The band of the symmetric C-H stretch of CH2 bonded to C and Ir (mixed with the antisymmetric C-H stretch of CH3 bonded to C; one mode per cell) at the reacting site before the step Et* + H* → C2H6 (earlier: C2H6 dissociates at a bond to H) on bare Ir(111) (1.0 nm² cell) was studied in r2SCAN+rVV10 (remark: such values missed their lab check in r2SCAN+rVV10), where its harmonic wavenumber equals 3010 cm-1, its anharmonic wavenumber (Morse estimate) equals 2873 cm-1 and its harmonic wavenumber with D in place of H equals 2188 cm-1. Within rev-vdW-DF2, AlH2(N(CH3)2) adsorbed on Al/Cu-terminated η2-CuAl(001) (axes b < c < a) (remark: this method missed its lab check on binding energies) is found to have a harmonic free energy of adsorption at 10 Pa (200 °C) of -1.16 eV, a harmonic free energy of adsorption at 10 Pa (300 °C) of -0.87 eV and a harmonic free energy of adsorption at 10 Pa (400 °C) of -0.59 eV. Fe2/Mo(110) (most favorable lying-down configuration) was studied in r2SCAN+rVV10, where its shortest Fe-Fe distance within the cluster equals 2.59 Å, its shortest distance to a surface Mo atom equals 2.40 Å, its net Bader charge on the cluster equals -0.11 e, its net Hirshfeld spin moment on the cluster equals 6.2 μB and its adhesion energy against the free cluster frozen in this shape (positive if bound) equals 7.14 eV. The Sn_Si-Sn_Si complex in alpha-quartz SiO2 (space group P3_221) (charge -1, spin 1/2, about C1 symmetry, nucleus: O with 1 Si at 1.59 Å and 1 Sn at 1.95 Å, 3.35 Å from the atom with the most spin) was studied in HSE06 (remark: a lower, rearranged state exists), where its isotropic ¹⁷O hyperfine coupling a equals -19.7 MHz, its axial ¹⁷O hyperfine coupling b (A∥ = a + 2b) equals -4.27 MHz, its quadrupole coupling eQVzz/h of ¹⁷O equals -5.02 MHz, its field-gradient asymmetry η equals 0.62, its net spin on the atom (in its Voronoi cell) equals 0.026 electrons and its net s spin on the atom (in its PAW sphere) equals 0.002 electrons. An ordered monolayer of the carboxylic acid C11H5F17O2 (R-COOH → RCOO* + ½ H2, R = 1H,1H,2H,2H-perfluorodecyl) on unmodified ZrN (100) surface (molecules packed at 2.73 per nm², 2 to a cell) was studied in rev-vdW-DF2 (remark: this kind of calculation missed its lab check), where its monolayer thickness (from the uncoated surface's top atom to the molecules', not counting H) equals 12.8 Å. Within PBEsol on HSE06 geometries, Ge on Si's site next to Mg on Si's site in β-Si3N4 (space group P63/m) (charge -1, spin 1/2, about Cs symmetry, nucleus: Si with 4 N at 1.72 to 1.73 Å, 1.73 Å from the atom with the most spin) is found to have a net spin on the atom (in its Voronoi cell) of 0.006 electrons. the aqueous cleavage of the W-N bond of WO2(OH)-NHWO2OH (a cluster model of the oxidised surface of a nitride of W) by H3PO4 (3 further explicit waters, etchant at 1 mol/L, a path on which the metal first binds the new group) was studied in ωB97M-V/C-PCM//B3LYP-D4 (remark: this method missed its lab check; the change with temperature is unreliable; the vibrations don't confirm a saddle; the metal has fewer neighbors than in many solids, so may react far more easily than its film; the metal may hold too few waters; ωB97M-V's barriers on metals are below measured ones; forms with a further bridge, which can be much lower, were left out), where its log10 of the Eyring rate per bond in s⁻¹ (80 °C, 1 mol/L of etchant) equals 7.4 and its log10 of the Eyring rate per bond in s⁻¹ (160 °C, 1 mol/L of etchant) equals 8.7. Within r2SCAN, an α-In2Se3-type Ga2Se2Te monolayer ordered Se-Ga-Te-Ga-Se upward (AbCaB stacking (octahedral metals, centred middle anion), cell fixed to the polar form) (remark: not checked against measurements; rough, as the gap is nearly or fully closed; the gap closes away from the polar form, so it's sensitive to the k-mesh; the polar form is unstable) is found to have an energy relative to the polar form of 248.02 meV per 5-atom cell.